Simulation summary

crystal & space group & system & functional & remark & anisotropic component (A∥ − A_iso)/2 of the ⁹¹Zr hyperfine tensor [MHz] \\
\hline
monoclinic ZrO2 & P21/c & pair made of zirconium-site yttrium and zirconium-site scandium, charge -1, spin 1/2, about C1 symmetry, nucleus: Zr with 7 O at 2.06 to 2.19 Å, 2.18 Å from the atom with the most spin & PBEsol on HSE06 geometries & this charge is never the stable one; the isotropic part lacks core polarization & 0.33 \\